First-principles data

PBEsol predicts that a neutral S vacancy (site 5 of 6) in ScIn3S6 (P21/m) (40-atom cell) has a mean outward shift of the defect site's first shell of neighbours of 0.060 Å and a largest shift of a host atom of 0.495 Å. HSE06 gives Ga₃CoSc (Pm3̄m, No. 221) a density of states within about 0.4 eV of the Fermi level of 0.293 states/eV per atom. PBEsol predicts that a (010)-oriented surface of ZnBeS₂ (Pmn2₁, No. 31) (14.5 Å film) has an electron affinity of 3.31 eV. HSE06 gives Al₈Ag₈Ca₃Sr (I4mm, No. 107) a formation energy of -0.22 eV per atom. PBEsol predicts that a (112̄0)-oriented surface of Mo₂VTiN₄ (P6̄m2, No. 187) (4.2 Å film) has a surface energy of 2.96 J/m². MACE-MPA-0 (machine-learned potential) predicts that a neutral N interstitial in Ti5O (C2/c) (36-atom cell, Ti-rich) has a formation energy of -3.79 eV. r2SCAN gives a neutral manganese-site vacancy (V_{Mn}) in a sheet of MnTeMoO₆ (36-atom cell) a net spin moment of the cell of 13 μB and a largest spin moment on one atom of 4.215 μB. optB88-vdW gives a (100) film of PdAu4Ag3 (about 10 Å thick ({110} on the underlying tetragonal axes), with Cu for the outermost Ag) a work function of 5.27 eV. rev-vdW-DF2 gives a vanadium substitutional on titanium in L12 Pd₃Ti (1 in 8) (remark: doubtful) a density of states within about 0.4 eV of the Fermi level of 0.579 states/eV per atom and a net spin moment of the cell of 1.904 μB. LAK predicts that ordered Sc₀.₅In₀.₅N (Pmc2₁, No. 26) has a hole mass (harmonic mean over directions) of 1.645 m_e. r2SCAN gives a neutral magnesium-site vacancy (V_{Mg}) in AgAuMg₂ (P4/mmm, No. 123) (32-atom cell) a mean outward shift of the defect site's first shell of neighbours of -0.074 Å and a largest shift of a host atom of 0.163 Å. r2SCAN predicts that Al₂Ca₄N (I4₁/amd, No. 141) has a volume of 23.9 Å³ per atom.